DFT results

With GW (G0W0 from r²SCAN), we obtain for KHSO4 (space group Pna21) a calculated bandgap of 9.74 eV.